## HfZrO4 (Pc), C on O's site next to Ga on Hf's site, polar orthorhombic phase, Hf and Zr in alternate (001) planes, charge 0, spin 1/2, on the O site with 2 Hf and 1 Zr at a mean 2.11 Å, about C1 symmetry, nucleus: O with 2 Zr at 2.03 to 2.16 Å and 1 Hf at 2.07 Å, 2.7 Å from the atom with the most spin
r2SCAN on HSE06 geometries results
remark: this charge is never the stable one
¹⁷O nuclear quadrupole coupling e²Qq/h: 1.35 MHz
Voronoi spin population of the atom: 0.033 electrons

## m-zirconia, gallium incorporated on the zirconium sublattice next to hafnium incorporated on the zirconium sublattice, charge 0, spin 1/2, about C1 symmetry, nucleus: O with 3 Zr at 2.05 to 2.21 Å, 2.72 Å from the atom with the most spin
PBEsol on HSE06 geometries results
remark: a lower, rearranged state exists; the sign means little, as η is near 1
¹⁷O nuclear quadrupole coupling e²Qq/h: -1.43 MHz

## monoclinic HfO2 (P21/c), Mg on Hf's site next to interstitial Li, charge 0, spin 1/2, about C1 symmetry, nucleus: O with 1 Li at 2.01 Å, 2 Hf at 2.03 to 2.13 Å and 1 Mg at 2.07 Å, 2.68 Å from the atom with the most spin
r2SCAN on HSE06 geometries results
remark: this charge is never the stable one; the sign means little, as η is near 1
¹⁷O nuclear quadrupole coupling e²Qq/h: -1.14 MHz

## α-Al2O3 (R-3c), Co on Al's site, charge -1, spin 3/2, about C3 symmetry, nucleus: O with 3 Al at 1.81 to 1.92 Å and 1 Co at 1.97 Å, 1.97 Å from the atom with the most spin, mean of 3 alike
r2SCAN on HSE06 geometries results
¹⁷O nuclear quadrupole coupling e²Qq/h: 1.98 MHz
Voronoi spin population of the atom: 0.057 electrons

## β-gallium oxide, carbon incorporated on the oxygen sublattice next to the lithium interstitial, charge 0, spin 1/2, on the O site with 4 Ga at a mean 2.01 Å, about C1 symmetry, nucleus: O with 3 Ga at 1.84 to 1.96 Å, 3.03 Å from the atom with the most spin
r2SCAN on HSE06 geometries results
remark: this charge is never the stable one
¹⁷O nuclear quadrupole coupling e²Qq/h: 6.62 MHz
Voronoi spin population of the atom: 0.029 electrons